Calculated properties

Neutral H_i in ordered Ge0.5Si2.5N4 (space group Pm, No. 6) (simulation box of 28 atoms) was studied in LDA (remark: doubtful: the moment doesn't fit the electron count, so bands are partly filled on this k-mesh), where its total magnetization of the cell equals 0.764 μB and its maximum local spin moment equals 0.248 μB.
Ni_Li in chalcopyrite lithium indium ditelluride (site fraction 1/8) was studied in r2SCAN+rVV10, where its total magnetization of the cell equals 1 μB and its maximum local spin moment equals 0.826 μB.